Ta(CH₃O)(NH)* → Ta(CH₃O)* + NH* on TaN(10-11) (ε phase, N-term.) by rev-vdW-DF2 (remark: the saddle has no imaginary mode on a rigid slab) => length of the breaking Ta-N bond in the transition state 3.29 Å, Q_ads^TS (Bader, net) -0.22 e, zero-point vibrational energy correction to the forward reaction barrier -0.02 eV